Calculated properties

Calculations on the Cu_Sb defect in antimonselite (Sb2Se3) (Wyckoff position 4c, coordinated by 5 Se at an average distance of 2.84 Å) with r2SCAN+rVV10 (remark: the spin is unsure; this charge state isn't settled) yield an on-site magnetic moment of Cu in the -1 charge state, integrated over the PAW sphere of 0.30 Bohr magnetons.